| crystal | space group | theory | result |
|---|---|---|---|
| Sb<sub>2</sub>O<sub>2</sub>Se | I4/mmm | DFT-r2SCAN | electron DOS mass m<sub>de</sub> 0.22 m0; effective density of states in the conduction band at 300 K 2.5e+18 cm⁻³; energy separation to the next conduction band 3.37 eV; m<sub>h</sub> 0.56 m0; density of states effective mass of holes 2.7 m0; effective density of states for holes at T = 300 K 1.1e+20 cm⁻³ |
| potassium manganese aluminum oxide (KMn<sub>3</sub>AlO<sub>8</sub>) | Cm | r²SCAN+U | electron DOS mass m<sub>de</sub> 13 m0; effective density of states in the conduction band at 300 K 1.2e+21 cm⁻³; energy offset of the next same-spin conduction band 0.05 eV; m<sub>h</sub> 16 m0; density of states effective mass of holes 11 m0; effective density of states for holes at T = 300 K 9.1e+20 cm⁻³ |
| calcium lanthanum niobium oxide (CaLa<sub>2</sub>NbO<sub>6</sub>) | R-3 | DFT-r2SCAN | electron DOS mass m<sub>de</sub> 6.4 m0; effective density of states in the conduction band at 300 K 4e+20 cm⁻³; energy offset of the next same-spin conduction band 0.00 eV; opposite-spin CB edge relative to the overall CB minimum 0.00 eV; m<sub>h</sub> 3.9 m0; density of states effective mass of holes 3.0 m0 |
| beta-GeBr<sub>4</sub> | - | r²SCAN+rVV10 | electron DOS mass m<sub>de</sub> 2.5 m0; effective density of states in the conduction band at 300 K 1e+20 cm⁻³; energy separation to the next conduction band 0.00 eV; m<sub>h</sub> 5.6 m0; density of states effective mass of holes 7.2 m0; effective density of states for holes at T = 300 K 4.9e+20 cm⁻³ |